- SrAg2S2 in #139: DFT (r2SCAN) bulk elastic modulus 65 GPa
- Mg2La2Sb2O in #139: hybrid DFT (HSE06) bulk elastic modulus 73 GPa
- ReMn2Ga in Fm-3m: DFT-PBEsol bulk elastic modulus 283 GPa
- HfW2 in #194: DFT (r2SCAN) bulk elastic modulus 230 GPa
- Cr5Ni in #65: MEAM (force field) bulk elastic modulus 192 GPa
- Eu3Bi2 in R-3c: MACE-MPA-0 (machine-learned potential) (remark: doubtful: it relaxed to a cell whose proportions differ from the given one's by over 8%) bulk elastic modulus 28 GPa
- HfPd in P4/nmm: PET-MAD-S 1.6 (machine-learned potential) bulk elastic modulus 116 GPa
- V7Ag in #229: DFT-PBEsol bulk elastic modulus 193 GPa
- HfRhGe in #62: DFT-PBEsol bulk elastic modulus 191 GPa
- Ba2UMnO6 in #225: MACE-MPA-0 (machine-learned potential) bulk elastic modulus 114 GPa
- TiGeO4 in #82: hybrid DFT (HSE06) bulk elastic modulus 13 GPa
- Co7Rh in #44: MACE-MPA-0 (machine-learned potential) bulk elastic modulus 203 GPa
- Sb4Te2S in #166: rVV10 bulk elastic modulus 36 GPa
- Zr2CdAl in P4/mmm, on the lattice of Zr2ZnAl: DFT-PBEsol bulk elastic modulus 141 GPa
- RbHg4Bi3 in P4/mmm: SevenNet-l3i5 (machine-learned potential) bulk elastic modulus 28 GPa
- MnCo2Mg3 in #123, on the lattice of MnCo2Tl3: SevenNet-0 (machine-learned potential) bulk elastic modulus 21 GPa
- FePtPd3Mn3 in #25: SevenNet-0 (machine-learned potential) (remark: not the ground state) bulk elastic modulus 165 GPa
- CoPtAgCu in #25: SevenNet-0 (machine-learned potential) bulk elastic modulus 151 GPa
- Ti3FeTe6 in #148: PET-OMat-S (machine-learned potential) bulk elastic modulus 46 GPa
- ordered GaTe0.25Se0.75 in #160: SevenNet-0+D3(BJ) (machine-learned potential) bulk elastic modulus 30 GPa
- Mo2Zr2S5Te3 in #156: rVV10 bulk elastic modulus 42 GPa
- MgZnSi in P63/mmc: hybrid DFT (HSE06) bulk elastic modulus 63 GPa
- Ba4Al in I4/m, on the lattice of Ba4Ga: DFT (r2SCAN) bulk elastic modulus 12 GPa
- BaAt2 in #164: r2SCAN+D3(BJ) bulk elastic modulus 10 GPa